GGA-PBEsol predicts that NbAsP in P2/c has a calculated electronic band gap of 0.0 eV.
GGA-PBEsol predicts that Hf2Rh3 in Immm (lattice parameters set to V2Rh3 values) has an avg. NN distance r_NN of 2.602 Å and a ⟨d⟩ from the Hf site to its 12 NNs of 2.670 Å.
r²SCAN gives Nb2Ga in I4/mmm a theoretical density of 8.255 g/cm3, an avg. NN distance r_NN of 2.821 Å, an a-axis length of 3.438 Å, a lattice parameter c of 8.697 Å and a ⟨d⟩ from the Ga site to its 10 NNs of 2.840 Å.
PET-MAD-S 1.6 (machine-learned potential) gives ZrIr6Al in P4/mmm (+2% strain along the [001] axis, no transverse cell relaxation) a strain energy E_s of 6.422 meV atom⁻¹ and a uniaxial tensile stress (negative in compression) of 6.864 GPa.
mTASK gives Nb4Al3 in I4/mmm (-3% isotropic strain within the (001) plane) a D(E) averaged from about 0.2 eV below to about 0.2 eV above E_F of 0.735 states/eV per atom.
GGA-PBEsol predicts that BaZrF6 in Fm-3m (biaxially strained by -2.25% in the (110) plane, cell otherwise fixed) has a median optical transition energy E_med of 11.79 eV, a strain energy E_s of 9.940 meV atom⁻¹ and a mean biaxial stress (tension positive) of -2.623 GPa.
vdW-DF2 predicts that FrLi3S2 in P-3m1 has a ΔE_f of -1.3 eV per atom.
r²SCAN gives PbSc2ZrO6 in R32 a calculated electronic band gap of 2.8 eV.
GGA-PBEsol gives Ta4Pt5Pd in P4/mmm a bulk modulus B_0 of 260 GPa.
GGA-PBEsol predicts that PdSn4 in Ccce (+3% isotropic strain within the (001) plane) has a calculated electronic band gap of 0.0 eV.
MACE-MPA-0 (machine-learned potential) predicts that Ag4Al5 in P-1 has a bulk modulus B_0 of 79 GPa.
r²SCAN gives Heusler Co2MnGa in Fm-3m a mean atomic volume of 11 Å^3/atom.